DFT results

## F₆FrRu (space group R3̄, #148)
r2SCAN+rVV10 results
remark: doubtful
mh* (harmonic average over directions): 4.275 m0

## AsInS₃ (space group C2/m, #12)
TASK results
remark: doubtful
mh* (harmonic average over directions): 0.716 m0

## SrCaYAgSe4 (space group P2/m)
r2SCAN+D3(BJ)-ATM results
mh* (harmonic average over directions): 0.582 m0
maximum phonon frequency at Γ (simulation cell): 233.3 cm-1

## Be3Zn2O5 (space group R3m)
DFT (PBEsol) results
mh* (harmonic average over directions): 1.351 m0

## MgZn5O6 (space group P-3m1)
WC results
mh* (harmonic average over directions): 1.013 m0

## K2MgGeO4 (space group I-4)
vdW-DF-C09 results
mh* (harmonic average over directions): 3.817 m0

## S₆SnTiZr (space group Cm, #8)
rVV10 results
mh* (harmonic average over directions): 0.742 m0
maximum phonon frequency at Γ (simulation cell): 342.6 cm-1

## AgAuK₂S₂ (space group C2/m, #12)
DFT (PBEsol) results
remark: doubtful
mh* (harmonic average over directions): 0.392 m0